At the HSE06 hybrid DFT level, a vanadium-on-Si substitution in 4H-carborundum (space group P6_3mc, no. 186) (4H polytype, charge 0, spin 1/2, on the quasi-cubic site of Si, about Cs symmetry, nucleus: C with 3 Si at 1.86 to 1.89 Å and 1 V at 1.95 Å, 1.95 Å from the atom with the most spin, mean of 3 alike) shows a principal ¹³C hyperfine value (smallest in size) of -16.4 MHz, a principal ¹³C hyperfine value (middle in size) of -18.6 MHz, a principal ¹³C hyperfine value (largest in size) of -20.1 MHz and a core-polarization part of the isotropic ¹³C hyperfine coupling of 3.76 MHz.